Simulation summary

DFT (r2SCAN) predicts that the (10-10) surface of CuSc3SiS7 (space group P63) has an IP of 5.73 eV. DFT (r2SCAN) predicts that a (011)-oriented surface of Al3 C3 La1 (space group Pnma, no. 62) has an IP of 3.67 eV.